With DFT (r2SCAN), we obtain for decohesion between adjacent (10-10) planes in TaN [P-62m, hexagonal] (ε modification, fracture between planes spaced 1.50 Å, one half ending in Ta and N atoms, the other half ending in Ta atoms) (remark: not checked against measurements; r2SCAN probably overstates the clean faces' magnetism; may depend on the slab's thickness) a work of cleavage into two relaxed (1×1) surfaces of 6.52 J/m2.
With RPBE on rescaled r2SCAN geometries, we obtain for cleavage along a (111) plane doped with Co at Rh sites in Rh [Fm-3m, cubic] (cobalt sheet concentration 4.0/nm², equivalent to 1 in every 4 primitive planar cells, neutral supercell, split at an interlayer distance of 2.19 Å) (remark: not checked against measurements) a Griffith work of fracture after relaxation (both fracture surfaces together) of 3.66 J/m2.